DFT results

According to SCAN, fcc Ti has a density of states within about 0.2 eV of the Fermi energy of 1.581 states/eV per atom and an average Fermi velocity of 3.482 10⁵ m/s. According to r2SCAN, FeSi (No. 194) (started as wurtzite) has a density of states within about 0.2 eV of the Fermi energy of 0.627 states/eV per atom, an average Fermi velocity of 4.165 10⁵ m/s, a spin polarization near EF of -45.49 % and a largest single-site spin moment (m_max) of 2.157 μ_B. According to PBEsol, Fe3PtNi (P4mm) (+1.6% uniaxial strain along [001]) (remark: doubtful) has a density of states within about 0.2 eV of the Fermi energy of 0.795 states/eV per atom and a strain energy of 1.192 meV atom⁻¹. At the WC level, InNaO (No. 123) (+1% biaxial strain in the (001) plane) shows a density of states within about 0.2 eV of the Fermi energy of 0.223 states/eV per atom. At the PBEsol level, As₂CuGaRb (No. 115) (remark: doubtful) shows a density of states within about 0.2 eV of the Fermi energy of 0.194 states/eV per atom. At the LDA level, MnS (No. 194) (remark: doubtful) shows a density of states within about 0.2 eV of the Fermi energy of 0.239 states/eV per atom. According to r2SCAN, ScZrCo2In (Cmmm) has a density of states within about 0.2 eV of the Fermi energy of 0.955 states/eV per atom. According to LDA, Ti2Zn3Sb4 (P-43m) (at 1 GPa) has a density of states within about 0.2 eV of the Fermi energy of 0.561 states/eV per atom, a spin polarization near EF of 47.66 % and a largest single-site spin moment (m_max) of 1.284 μ_B. According to MS2, ordered HgSe₀.₅Te₀.₅ (No. 38) has a density of states within about 0.2 eV of the Fermi energy of 0.317 states/eV per atom and an average Fermi velocity of 7.117 10⁵ m/s. According to LDA, Sr2MoNbO6 (P4/mmm) (on the lattice of Sr2MoVO6) has a density of states within about 0.2 eV of the Fermi energy of 0.205 states/eV per atom. According to PBE, LiS₂Sb (No. 47) (at 8 GPa) has a density of states within about 0.2 eV of the Fermi energy of 0.325 states/eV per atom and an average Fermi velocity of 5.462 10⁵ m/s. At the PBEsol level, CN₃Ta₄ (No. 221) shows a density of states within about 0.2 eV of the Fermi energy of 0.419 states/eV per atom. At the RPBE level, rutile NbO2 (P42/mnm) shows a density of states within about 0.2 eV of the Fermi energy of 0.537 states/eV per atom. At the LDA level, Ni4GeSi3 (Amm2) (+1.5% biaxial strain in the (001) plane) shows a density of states within about 0.2 eV of the Fermi energy of 0.280 states/eV per atom, a strain energy of 4.981 meV atom⁻¹ and a mean in-plane stress σ∥ (positive = tensile) of 4.671 GPa. According to PBE, ordered PtGe₀.₅Si₀.₅ (No. 26) (+3% biaxial strain in the (001) plane, other dimensions held) has a density of states within about 0.2 eV of the Fermi energy of 0.291 states/eV per atom, a strain energy of 26.98 meV atom⁻¹ and a mean in-plane stress σ∥ (positive = tensile) of 8.216 GPa. At the revPBE level, NiPt (No. 221) shows a density of states within about 0.2 eV of the Fermi energy of 1.772 states/eV per atom and an average Fermi velocity of 3.064 10⁵ m/s. According to rev-vdW-DF2, MoReS₃Se (No. 156) has a density of states within about 0.2 eV of the Fermi energy of 0.532 states/eV per atom, a spin polarization near EF of 12.61 % and a largest single-site spin moment (m_max) of 0.366 μ_B. According to PBEsol, RuIr3Ni2Si3 (P3m1) (-3% uniaxial strain along [0001]) has a density of states within about 0.2 eV of the Fermi energy of 0.694 states/eV per atom, a strain energy of 6.251 meV atom⁻¹ and a uniaxial stress σ (positive in tension) of -4.283 GPa. According to r2SCAN+SOC, Al₄LaTi (No. 191) has a density of states within about 0.2 eV of the Fermi energy of 0.571 states/eV per atom. At the PBEsol level, AgNi (No. 123) (+1.2% uniaxial strain along [001]) shows a density of states within about 0.2 eV of the Fermi energy of 1.433 states/eV per atom, an average Fermi velocity of 2.582 10⁵ m/s, a spin polarization near EF of -55.20 %, a largest single-site spin moment (m_max) of 0.286 μ_B, a strain energy of 0.405 meV atom⁻¹ and a uniaxial stress σ (positive in tension) of 0.900 GPa. At the PBEsol level, a nanosheet of Ga₂SeTe₂ (on the lattice of Sc2SeTe2) shows a density of states within about 0.2 eV of the Fermi energy of 0.451 states/eV per atom. At the PBE level, FeLaNaO₆Ta (No. 216) shows a density of states within about 0.2 eV of the Fermi energy of 0.196 states/eV per atom, a spin polarization near EF of 8.15 % and a largest single-site spin moment (m_max) of 3.900 μ_B. At the PBEsol level, Mn2AlC2 (Cmmm) (on the lattice of Mn2AlB2) shows a density of states within about 0.2 eV of the Fermi energy of 0.517 states/eV per atom, a spin polarization near EF of 18.06 % and a largest single-site spin moment (m_max) of 1.389 μ_B. According to PBEsol, AgAl₂Cu (No. 187) (-1.5% biaxial strain in the (0001) plane, other dimensions held) has a density of states within about 0.2 eV of the Fermi energy of 0.229 states/eV per atom and a mean in-plane stress σ∥ (positive = tensile) of -4.285 GPa.